DFT results

Pd8AuBi2 (No. 44) | r2SCAN | resistivity times mean free path along worst axis 20.2 ×10⁻¹⁶ Ω m²
Bi2InTe4 (R-3m) | r2SCAN+rVV10 | electrons per atom (filled shells, Bi 6s) 2.0 | band centre from the Fermi level (filled shells, Bi 6s) -11.24 eV | electrons per atom (filled shells, Bi 6p) 2.6 | electrons per atom (filled shells, In 5s) 1.4 | band centre from the Fermi level (filled shells, In 5s) -4.80 eV | electrons per atom (filled shells, In 5p) 1.6
Sn3SeS3 (P21/m) | r2SCAN+rVV10 | formation energy -0.4 eV per atom
KBi4F13 (I-4) | r2SCAN | hole mass (in the ab plane) 7.7 m_e | hole mass (along c) 4.2 m_e
KCaBO3 (C2/m) | r2SCAN | volume 15 Å³ per atom
PTeCl9 (Ima2) | r2SCAN+rVV10 | field gradient Vzz (P) 0.49 ×10²¹ V/m² | field gradient's asymmetry (P) 0.72
Ti3CuGa2 (No. 65) | r2SCAN | electrons per atom (filled shells, Ti 3d) 2.9 | band centre from the Fermi level (filled shells, Ti 3d) -1.78 eV | electrons per atom (filled shells, Cu 3d) 9.6 | band centre from the Fermi level (filled shells, Cu 3d) -3.34 eV | electrons per atom (filled shells, Ga 4s) 1.2 | band centre from the Fermi level (filled shells, Ga 4s) -6.94 eV
SrZrN2 (R-3m) | r2SCAN | electron effective mass 0.30 electron masses
LiLa3GeS7 (No. 173) | r2SCAN | shear modulus 33.6 GPa | Young's modulus 85.8 GPa | Poisson ratio 0.28 | density 4.37 g/cm³ | hydrostatic bulk modulus 63.8 GPa | universal anisotropy index 0.14; vs observed: density = 4.442 g/cm³ (hexagonal, X-ray density)
RhSbO4 (Imma) | r2SCAN | r2SCAN gap without the coupling 1.85 eV
Y8CAs3S3 (No. 166) | r2SCAN | electrons per atom (filled shells, Y 4d) 2.0 | electrons per atom (filled shells, C 2p) 3.4 | band centre from the Fermi level (filled shells, C 2p) -2.27 eV | electrons per atom (filled shells, As 4s) 1.5 | band centre from the Fermi level (filled shells, As 4s) -11.23 eV | electrons per atom (filled shells, As 4p) 3.9
HgNpVI6 (No. 149) | r2SCAN+U+rVV10 | quadrupole coupling size (I) 353 MHz | highest NQR line (I) 104 MHz
Na2BiAsTe4 (No. 10) | r2SCAN shifted to the HSE06 gap+SOC | calculated onset above band gap 0.22 eV | onset of direct absorption at 10 per μm 1.38 eV | direct absorption at 589 nm 37 per μm | efficiency of an ideal solar cell 0.5 μm thick by direct absorption 25.1 %
Y8Ga3Te4Se (No. 166) | r2SCAN+rVV10 | electrons per atom (filled shells, Y 4d) 2.0 | band centre from the Fermi level (filled shells, Y 4d) -2.48 eV | electrons per atom (filled shells, Ga 4s) 1.2 | band centre from the Fermi level (filled shells, Ga 4s) -5.92 eV | electrons per atom (filled shells, Ga 4p) 2.5 | band centre from the Fermi level (filled shells, Ga 4p) -1.05 eV
TlIrIO6 (P312) | r2SCAN | magnetic moment 0.0 μB per atom
CaFeInO4 (Cmcm) | r2SCAN+U | mean spins with what they induce (Fe) 5 μB
C15H11CrNO3 (No. 2) | r2SCAN+rVV10 | electron effective mass 11.00 electron masses
Na2AgNiO4 (No. 10) | r2SCAN+U | calculated band gap 0.4 eV
Ca4Ag3 (R-3m) | r2SCAN | colour CIELAB (L*) 85 | colour CIELAB (a*) 4 | colour CIELAB (b*) 8 | colour CIELAB (C*) 8
ZnSc4Se2S (No. 10) | r2SCAN | states at the Fermi level 0.36 per eV per atom
Ag5CuCl8 (No. 82) | r2SCAN+U+rVV10 | mean Bader charge (Ag) 0.68 e | mean Bader charge (Cu) 0.97 e | mean Bader charge (Cl) -0.55 e
Y3Pt4Al4 (No. 71) | r2SCAN | reflectance (450 nm) 48 % | reflectance (550 nm) 52 % | reflectance (633 nm) 59 % | reflectance (650 nm) 60 %
Rb3Pb2PaSe6 (No. 12) | r2SCAN+rVV10 | electrons per atom (filled shells, Rb 4p) 6.0 | band centre from the valence band top (filled shells, Rb 4p) -10.65 eV | electrons per atom (filled shells, Pb 6s) 1.9 | band centre from the valence band top (filled shells, Pb 6s) -6.65 eV | electrons per atom (filled shells, Pb 6p) 1.6 | electrons per atom (filled shells, Pa 6d) 2.7
NiCu3 (No. 59) | r2SCAN | field gradient Vzz (Ni) 0.12 ×10²¹ V/m² | field gradient's asymmetry (Ni) 0.24 | quadrupole coupling size (Ni) 0.485 MHz | highest NQR line (Ni) 0.245 MHz